DFT results

orthorhombic MgHg₂S₃ in Cmc2₁
functional: SCAN0
calculated bandgap energy: 2.46 eV

orthorhombic Mn₂Co₃Ge in Cmmm
functional: TASK
calculated bandgap energy: 0.00 eV